{"compound": "rutile MgF2", "space_group": "P42/mnm", "system": "Li on Mg's site", "method": "HSE06", "d_NN(Li–F) at q = 0 [Å]": 1.80, "lithium displacement from the lattice site in the 0 charge state [Å]": 0.27}